DFT results

Formula	Space group	Case	Functional	Theoretical minimum direct band gap [eV]	observed
KCu2NbSe4	Ama2	at 1 GPa	PW91	1.424	-
AgAsS2	R-3	+2% biaxial strain in the (0001) plane	PBE+D4	1.192	unstrained AgAsS2 (phase not stated): smallest direct gap 2.14 eV (293 K, photoconductivity spectral maximum)
ordered Si$_{0.5}$Ge$_{0.5}$	Cm	-	r2SCAN	0.553	-
cubic CsPbBr3	Pm-3m	-	GW (G0W0@PBE)	2.631	-